Computed values

Task: estimate the r2SCAN+rVV10 result for a Ga dangling bond backed by two As atoms and one O atom near the Al2O3 interface with the cation-terminated (001) face of In0.5Ga0.5As (0.5 Å into the In0.5Ga0.5As from interface 2, the lower cation-terminated (001) face of In0.5Ga0.5As against Al2O3, total charge 0, reaction: Ga• + HCl → Ga-Cl + H) (remark: one path at one site in one model; the dangling bond's spin starts on another atom; the released atom ends up bonded, not free; the products have a lower arrangement; not checked against measurements).
Answer: reverse activation energy 1.15 eV and energy of reaction (final minus initial state) -1.09 eV

Q: What does r2SCAN+rVV10 give for the reaction CoCp(CO)2 → Co(CO)2* + C5H5* (CoCp(CO)2 = dicarbonyl(cyclopentadienyl)cobalt) on TiN(100) (clean surface) (1.16 nm² cell) (remark: not checked against measurements)?
A: The reaction energy with the products still adsorbed, referenced to the separated reactants is -1.00 eV.

Task: estimate the transition-state theory on r2SCAN+rVV10 result for a single Mn adatom at a B step (with a triangular microfacet) of Cu(111) (remark: this method missed its lab check on barriers).
Answer: interlayer mass-transport rate per path, hopping mechanism, downward, at 25 °C 2200 s⁻¹, interlayer mass-transport rate per path, hopping mechanism, downward, at 100 °C 140000 s⁻¹, interlayer mass-transport rate per path, hopping mechanism, downward, at 250 °C 1.5e+07 s⁻¹ and interlayer mass-transport rate per path, hopping mechanism, downward, at 400 °C 2.1e+08 s⁻¹

Q: What does HSE06-D3(BJ)//r2SCAN+rVV10 give for the reaction O-H* + Ru(dmpd)2 → O-Ru(dmpd)* + Hdmpd (Ru(dmpd)2 = bis(2,4-dimethylpentadienyl)ruthenium) on β-Si3N4(0001) slab carrying 6.0 OH and 6.0 NH surface groups per nm² (1.50 nm² cell) (remark: r2SCAN+rVV10 missed its lab check on barriers; a lower path may exist; the saddle may be that of another motion; the slab has a lower form)?
A: The activation energy from the adsorbed state is 1.15 eV and the transition-state energy relative to the separated reactants is 0.19 eV.

Task: estimate the rev-vdW-DF2 result for the decomposition of surface-bound CH2C(C)CH2O to surface-bound CH2C(C)CHO and hydrogen adatom on Ru(10-15) (remark: not checked against measurements).
Answer: ΔE_rxn (species adsorbed separately) -0.29 eV

Q: What does r2SCAN give for a Co_C center in C [Fd-3m] (charge +1)?
A: The off-center displacement of Co is 0.01 Å.

Task: estimate the HSE06+rVV10 on r2SCAN+rVV10 geometries result for one Al atom on free-standing monolayer 1H-MoS2 with a 21.8° tilt boundary of pentagons and heptagons, with Mo-Mo bonds (remark: the same calculation in r2SCAN+rVV10 missed its lab check; the top is a crossing of two electronic states).
Answer: ΔETS for atom permeation, referenced to the gas-phase atom -3.82 eV and energy difference between the penetration transition state and an adatom on the pristine sheet, positive if the transition state is higher -2.14 eV

Q: What does r2SCAN give for a Zn atom (bonded to 4 O; 3.72 Å from the defect) at an O vacancy (charge 0; the missing O was bonded to 2 In and 2 Zn; nearest metals Zn at 1.6 Å, Zn at 1.8 Å, In at 1.9 Å, In at 2.8 Å and Zn at 2.9 Å) in amorphous In-Zn-O with In:Zn = 1:3 (remark: not checked against measurements; a learned potential made the glass; with the core hole its sign may differ)?
A: The initial-state ΔBE(Zn 1s) vs. the Zn mean in the defect-free film is 0.35 eV and the Zn 1s BE shift (initial state only, same atom, defective minus pristine) is 0.04 eV.

Task: estimate the transition-state theory with Eckart tunneling on PW6B95-D3(BJ)//ωB97X-D3(BJ) result for the homogeneous gas-phase protolytic reaction between SiCl(CH3)3 and HI producing SiI(CH3)3 and HCl (remark: the same calculation in ωB97M-V missed its lab check on rates).
Answer: log10(k∞/cm³ molecule⁻¹ s⁻¹) at 100 °C -34.1, log10(k∞/cm³ molecule⁻¹ s⁻¹) at 200 °C -29.6, log10(k∞/cm³ molecule⁻¹ s⁻¹) at 300 °C -26.7 and log10(k∞/cm³ molecule⁻¹ s⁻¹) at 400 °C -24.6

Q: What does r2SCAN+rVV10 give for EtOH adsorbed on hydroxylated monoclinic HfO2(-111), with 2.3 terminal OH and 2.3 bridging OH per nm² (coverage 0.76 per nm², intact)?
A: The surface deformation energy is 0.28 eV, the energy cost of distorting the adsorbate from its free geometry to its adsorbed geometry is 0.07 eV, the interaction energy of the deformed adsorbate and surface is -1.84 eV and the adsorption energy contribution from nonlocal vdW correlation is -0.27 eV.

Q: What does HSE06 on r2SCAN geometries give for a hydroxyl's O at interstitial H (charge +1) in amorphous oxide with a metal composition of In:Ga:Zn = 4:2:3 (remark: such values missed their lab check; a learned potential made the glass; some sites aren't minima in HSE06; some sites include a lasting rearrangement of the glass)?
A: The unsigned ¹⁷O QCC (C_Q), avg. of the 6 O(1 In, 2 Zn) sites is 5.49 MHz.

Q: What does ωB97M(2)//PBE0-D3(BJ) give for the gas-phase reaction WH5 → WH4 + H (remark: not checked against measurements)?
A: The enthalpy of bond dissociation at 298 K is 235.0 kJ/mol.

Task: estimate the r2SCAN with HSE06 band edges result for a Rh_Ti center in tetragonal BaTiO3 (in the growth that favours it most, with chemical potentials relative to the elements of -0.9 eV for Rh and -8.58 eV for Ti) (remark: the perfect host is probably unstable at 0 K; not checked against measurements).
Answer: charge-state +2 formation energy (EF at the VB maximum) -1.76 eV, charge-state +1 formation energy (EF at the VB maximum) -0.90 eV, charge-state 0 formation energy (EF at the VB maximum) 0.29 eV, charge-state -1 formation energy (EF at the VB maximum) 1.63 eV, charge-state -2 formation energy (EF at the VB maximum) 4.60 eV and defect formation energy E^f for a mid-gap Fermi level -0.02 eV

Task: estimate the r2SCAN+rVV10 result for a 5-layer stack of WS2 in AbA BcB CaC BcB CaC stacking (sites lettered from the bottom, anions in capitals).
Answer: fixed lattice constant (a = a_monolayer) 3.173 Å, change in electrostatic potential from the bottom vacuum to the top vacuum -107.9 mV and out-of-plane 2D polarisation (positive upwards) -0.955 pC/m

Q: What does HSE06 + Boltzmann transport with a constant relaxation time give for ZrCuSiAs [P4/nmm] (r2SCAN structure) (remark: the same calculation in r2SCAN missed its lab check on Hall coefficients for a constant mean free path; a component's sign depends on the scattering that is assumed; so anisotropic that a polycrystal's value can lie far from the mean)?
A: The ordinary low-field Hall coefficient RH for B ∥ a at 295 K (negative for electrons) is -5.68 ×10⁻¹⁰ m³/C, the ordinary Hall resistivity per unit field ρH/B at 295 K for weak B along c (negative for electron-like conduction) is 4.11 ×10⁻¹⁰ m³/C and the direction-averaged ordinary low-field Hall coefficient RH at 295 K (negative for electrons) is -2.42 ×10⁻¹⁰ m³/C.

Q: What does PBEsol ΔSCF on HSE06 geometries give for a Si atom (bonded to 4 N at 1.71 to 1.77 Å; 1.3 Å into the amorphous Si3N4 from the interface) in a stack of amorphous Al2O3 film on amorphous Si3N4 (remark: atoms' shifts narrowly missed their lab check; one small model of the interface; the frozen core made Si's shifts 12% too large in test molecules)?
A: The Si 2p BE shift (reference: mean peak position inside the amorphous Si3N4 film) is -0.02 eV, the ΔEB(Si 2p, initial state) relative to the amorphous Si3N4 interior mean is -0.20 eV and the final-state screening component of the Si 2p XPS shift from the mean line in the bulk-like region of the amorphous Si3N4 is 0.18 eV.

Q: What does rev-vdW-DF2 give for a (110) slab of Mo5Si3 [I4/mcm] (outer planes as cut: Si2/Mo2/Si/Mo2 at depths of 0.0/1.0/1.1/2.1 Å, axes: 9.7 × 9.7 × 4.9 Å) (remark: not checked against measurements)?
A: The WF is 4.95 eV.

Q: What does RPBE on r2SCAN geometries give for ruthenium in place of an titanium atom in amorphous TiN (mean over sites) (remark: not checked against measurements; a learned potential made the glass; some hops don't start from their lowest state; the electronic state varies in some hops; sites were chosen for an easy hop of the host's atom)?
A: The hopping barrier to a neighbouring vacant Ti site is 1.12 eV.

Q: What does transition-state theory on optB88-vdW//r2SCAN+rVV10 give for the reaction Mo(CO)6 → Mo(CO)5* + CO at a full inhibitor layer of HCOOH (bound by HCOOH + OH* → CHO2* + H2O; 4.1 per nm²) on a-SiO2 slab with 4.1 surface OH per nm² (1.45 nm² cell, gas at 10 Pa) (remark: not checked against measurements; an unconfirmed saddle; one patch of a glass that a learned potential made; the slab has a lower form; with estimated vibrations)?
A: The decadic logarithm of the rate coefficient in s⁻¹ for reaction out of the adsorbed state at 250 °C is -0.5.

Task: estimate the rev-vdW-DF2 result for AlCl2/Mo(110) (remark: some starts fell apart, so it may be short-lived).
Answer: d_min(Al–Mo), adsorbate Al to surface Mo 2.54 Å, d_min(Cl–Mo), adsorbate Cl to surface Mo 2.60 Å and maximum Al–Cl bond distance in the adsorbate 2.30 Å

Q: What does ωB97X-D3(BJ) give for gaseous IrF2Cl2 (name: dichlorodifluoroiridium)?
A: The Hirshfeld partial charge on iridium is 0.51 e, the Hirshfeld net atomic charge on each fluorine is -0.18 e, the Hirshfeld net atomic charge on each chlorine is -0.07 e, the Hirshfeld ρs(Ir) is 2.00, the spin population (Hirshfeld) of each fluorine atom is 0.21 and the spin population (Hirshfeld) of each chlorine atom is 0.29.

Task: estimate the r2SCAN+rVV10 result for wurtzite Al0.75Sc0.25N with Ti on 12.5% of the cation sites and compensating vacancies on 4.17% of the cation sites (stress-free, one quasi-random Al28Sc12Ti6N48 cell).
Answer: average Born effective charge of N perpendicular to the c axis -2.81 e and mean Z*∥(N), parallel to c -3.06 e

Q: What does ωB97X-D3(BJ) give for the gas-phase ligand exchange Hf(N(CH3)2)4 + BH3 → HfH(N(CH3)2)3 + BH2N(CH3)2?
A: The TS entropy at 298 K and 1 bar relative to separated reactants (singlet pathway, step 2 of 2) is -173.6 J/(mol K) and the ZPE correction to the TS enthalpy relative to the isolated reactants (singlet surface, step 2 of 2) is 21.4 kJ/mol.

Q: What does r2SCAN give for an O_i center in bcc W (in the lowest form on its migration path) (remark: the same calculation in PBEsol missed its lab check)?
A: The Ω_rel is 9.4 Å³.